Simulation summary

## potassium tribromide (space group R3̄m)
DFT-r2SCAN results
formation energy: -1.12 eV/atom

## indium sulfide, Cl dopant on a S site (site 3 of 3) in a sheet, 1 in 12
vdW-DF2 results
remark: doubtful
work function: 4.85 eV

## Heusler TiCu₂Al, Sb dopant on a Cu site, 1 in 16
r2SCAN-L results
density of states within about 0.4 eV of the Fermi level: 0.514 states/eV per atom

## Mg14NiSn (space group Amm2), neutral Mg vacancy (site 1 of 7), 32-atom cell
TM results
density of states within about 0.4 eV of the Fermi level: 0.411 states/eV per atom

## BaScIrO6 (space group P312)
SevenNet-l3i5 (machine-learned potential) results
remark: without LO-TO splitting
highest zone-center phonon: 667 cm-1

## Ga₃Al₅P₆As₂ (space group Pm), neutral As-on-P antisite (site 1 of 6), 32-atom cell
mBEEF results
calculated widest gap near the Fermi level: 1.923 eV
calculated gap between filled and empty levels: 1.923 eV

## NaLiH₂S₂ (space group C2), As dopant on a S site, 1 in 8
PBEsol+D3 results
remark: doubtful: it includes the strain energy of another functional's geometry
substitution energy: 3.13 eV

## NbVMo2B4 (space group Amm2), C substituting for B (site 1 of 3), 1 in 12
r2SCAN+SOC results
density of states within about 0.4 eV of the Fermi level: 0.412 states/eV per atom